{"formula": "monoclinic NaZn₂BO₃F₂", "sg": "C2", "case": "under 5 GPa", "xc": "DFT (r2SCAN)", "calculated E_gap [eV]": 3.94}
{"formula": "TaSnS3Se", "case": "sheet, +2% biaxial strain in its plane", "xc": "PW91", "calculated E_gap [eV]": 0.00}
{"formula": "trigonal ordered InTe₀.₅Se₀.₂₅S₀.₂₅", "sg": "P3m1", "case": "(0001) biaxial strain, ε = +0.75%", "xc": "PBE+D3(BJ)", "calculated E_gap [eV]": 0.17}
{"formula": "monoclinic SnWO₅", "sg": "Cc", "case": "-2% [010] uniaxial strain", "xc": "TPSS", "calculated E_gap [eV]": 1.60}
{"formula": "monoclinic ordered W₀.₇₅Mo₀.₂₅S₀.₅Se₁.₅", "sg": "Pm", "case": "+4.5% [010] uniaxial strain", "xc": "optB88-vdW", "calculated E_gap [eV]": 0.71}
{"formula": "orthorhombic FePtPdNi", "sg": "Pmmm", "case": "(100) biaxial strain, ε = +2.4%", "xc": "DFT (PBEsol)", "calculated E_gap [eV]": 0.00}
{"formula": "orthorhombic ordered As₂S₂Te₀.₅Se₀.₅", "sg": "Imm2", "case": "-3% [100] uniaxial strain", "xc": "HSE06@PBE", "calculated E_gap [eV]": 2.05}
{"formula": "orthorhombic ordered TiW₀.₅Mo₀.₅Si₂", "sg": "Pmm2", "case": "+3% (001) biaxial strain, out-of-plane dimension fixed", "xc": "DFT (PBE)", "calculated E_gap [eV]": 0.00}
{"formula": "hexagonal LuGaO₃", "sg": "P6₃/mmc", "case": "(112̄0) biaxial strain, ε = -1.6%", "xc": "HSE06@PBE", "calculated E_gap [eV]": 4.26}
{"formula": "In2GaTe2S2", "sg": "Pm", "xc": "DFT-LDA", "calculated E_gap [eV]": 0.00}
{"formula": "HfZrS4", "sg": "C2/m", "xc": "PBE+D3(BJ)", "calculated E_gap [eV]": 0.73}
{"formula": "tetragonal Ba₂SnTiO₆", "sg": "P4mm", "case": "starting from the Pm structure", "xc": "hybrid DFT (HSE06)", "calculated E_gap [eV]": 4.06}
{"formula": "Li3Sb", "sg": "Fm-3m", "case": "+2.4% biaxial strain in the (111) plane", "xc": "GW (G0W0 from PBEsol)", "calculated E_gap [eV]": 1.21, "experiment": "unstrained Li3Sb (β, Fm-3m): band gap = 1.25 eV"}
{"formula": "monoclinic ZrPtS₂Se₂", "sg": "C2/m", "xc": "DFT (PBE)", "calculated E_gap [eV]": 0.00}
{"formula": "gallium telluride", "case": "two-dimensional crystal, in-plane strain: +2.4%, biaxial", "xc": "revTPSS", "calculated E_gap [eV]": 1.47}
{"formula": "monoclinic ordered Ga₀.₇₅Al₀.₂₅P₀.₇₅As₀.₂₅", "sg": "Cm", "xc": "GW (G0W0 from PBE)", "calculated E_gap [eV]": 2.00}